Simulation summary

Mn7FeNi8 (Fmmm), +0.5% strain applied along the [100] axis / PET-OMat-S (machine-learned potential) (remark: doubtful) / average volume per atom: 12.3 Å³/atom
Sr2PbZrO6 (Fm-3m), P = 7.5 GPa / DFT (PBEsol) (remark: doubtful) / hole conductivity effective mass (directional harmonic mean): 0.655 m_e
ScLuAl2Se6 (P21/c) / rVV10 / conduction-band effective mass: 1.24 m_e
2H-Si0.5Ge0.5, +1.2% strain applied along the [11-20] axis / DFT (LDA) / energy relative to the unstrained structure: 1.489 meV per atom / applied uniaxial stress (σ > 0 for tension): 1.923 GPa
Ba2PbZrO6 (P4/mmm) / DFT (PBEsol) / lattice parameter a: 5.960 angstrom / cell length c: 4.237 angstrom
SnSi2Ge3 (Imm2), +1% strain applied along the [001] axis / HSE06@PBE / theoretical min. direct gap: 1.168 eV
KAgPdBr4 (Pmmm) / PET-MAD-S 1.6 (machine-learned potential) / wavenumber of the lowest-lying optical phonon at the Brillouin zone centre (negative if imaginary): 14.09 cm⁻¹
ScMnCo (Amm2) / r2SCAN+rVV10 / magnetization M: 1.04 μ_B/atom
Ca2ZrVO6 (P4/mmm) / PET-OMat-S (machine-learned potential) / average volume per atom: 12.9 Å³/atom
Sn6SSe3Te2 (Cm), with the lattice vectors of Ge6SSe3Te2 / MACE-MPA-0 (machine-learned potential) / G_Hill: 20.95 GPa / E_VRH: 58.02 GPa / VRH Poisson's ratio: 0.385 / longitudinal sound speed in the polycrystalline material: 4.028 km/s / speed of sound (shear waves, polycrystal): 1.743 km/s / Debye temperature ΘD from the average sound velocity: 201.0 K
K2Sn2CS (P3m1), shear strain of +4.5% between the [1-100] and [0001] directions / DFT (PBEsol) / N(E) within ~0.2 eV of EF: 0.726 states/eV per atom
Hf4Zr2CS5 (Cm) / DFT (PBEsol) / ΔHf: -1.43 eV/atom